Simulation summary

clean α-quartz SiO2(0001) with siloxane-bridge termination, etch step (*O)3SiF + HF(g) + HF(g) → (*O)2SiF2 + *OH + HF(g) (HF breaking the Si-O back bond, with a second HF as the proton's relay; once the site has reacted with 1 HF), 1.44 nm² surface cell
functional: rev-vdW-DF2//r2SCAN+rVV10
remark: r2SCAN+rVV10 missed its lab check on barriers
reaction barrier measured from the adsorbed initial state: 0.73 eV
transition-state energy relative to the separated reactants: 0.05 eV
transition-state energy relative to the adsorbed products: 0.18 eV